Calculated properties

DD-PBE0 on HSE06 geometries gives Ga on Si's site next to In on Si's site in diamond cubic Si [Fd-3m] (charge -1, spin 1/2, about C3v symmetry, nucleus: Si with 3 Si at 2.33 to 2.34 Å and 1 In at 2.52 Å, 4.2 Å from the atom with the most spin, mean of 3 alike) a net spin on the atom (in its Voronoi cell) of 0.032 electrons.